Computed values

barium silver tin sulfide (BaAg2SnS4) (space group #23), (011) face by DFT (r2SCAN) => surface energy σ 0.42 J/m²